First-principles data

* pristine Si0.5Ge0.5(100) in the p(2×2) asymmetric-dimer configuration, recoil ejection of Si from the surface, kick along the outward normal to the Si atom, which has 2 Si-Ge and 1 Si-Si bonds to the surface and lies 0.90 Å below the highest atom, 1.22 nm² cell at 0 K, one trajectory after a recoil of 6.718 eV: r2SCAN molecular dynamics sphere-integrated magnetic moment on the Si after 88.49 fs 0.52 μ_B, sphere-integrated magnetic moment on the Si after 116.31 fs 0.55 μ_B, sphere-integrated magnetic moment on the Si after 156.06 fs 0.56 μ_B
* p(2×2) asymmetric-dimer model of clean Si(100), recoil ejection of Si from the surface, kick 50° from the outward normal at a random open azimuth to the Si atom, which has 3 Si-Si bonds to the surface and is outermost, 1.18 nm² cell at 0 K, one trajectory after a recoil of 14.27 eV: r2SCAN molecular dynamics sphere-integrated magnetic moment on the Si after 100.7 fs 0.55 μ_B